First-principles data

La2In3Al in Fmmm; r2SCAN meta-GGA; interband ε2 (3 eV): 14; interband ε2 (5 eV): 8.7
Y₄AsTe₂S in No. 10; r2SCAN+rVV10; interband ε2 (0.5 eV): 51; interband ε2 (0.75 eV): 21; interband ε2 (1 eV): 8.1; interband ε2 (1.25 eV): 4.7; interband ε2 (1.5 eV): 8.7; interband ε2 (2 eV): 7.1
FeMnCrSi in No. 216; r2SCAN meta-GGA; interband ε2 (0.5 eV): 30; interband ε2 (0.75 eV): 19; interband ε2 (1 eV): 25; interband ε2 (1.25 eV): 26; interband ε2 (1.5 eV): 24; interband ε2 (2 eV): 37
Zn₂PdMgSr in No. 44; r2SCAN meta-GGA; interband ε2 (3 eV): 5.0; interband ε2 (5 eV): 2.8
Pd₈ScSb₂ in No. 71; r2SCAN meta-GGA; interband ε2 (0.5 eV): 66; interband ε2 (0.75 eV): 43; interband ε2 (1 eV): 32; interband ε2 (1.25 eV): 30; interband ε2 (1.5 eV): 29; interband ε2 (2 eV): 19
Bi₃Ga₄As in No. 160; r2SCAN+rVV10; interband ε2 (3 eV): 13; interband ε2 (5 eV): 8.6
Co3Si4 in Pnma; r2SCAN meta-GGA; interband ε2 (0.5 eV): 9.4; interband ε2 (0.75 eV): 7.6; interband ε2 (1 eV): 10; interband ε2 (1.25 eV): 13; interband ε2 (1.5 eV): 19; interband ε2 (2 eV): 20
Ir2AgZn9 in P4/mmm; r2SCAN meta-GGA; interband ε2 (0.5 eV): 81; interband ε2 (0.75 eV): 56; interband ε2 (1 eV): 62; interband ε2 (1.25 eV): 40; interband ε2 (1.5 eV): 23; interband ε2 (2 eV): 14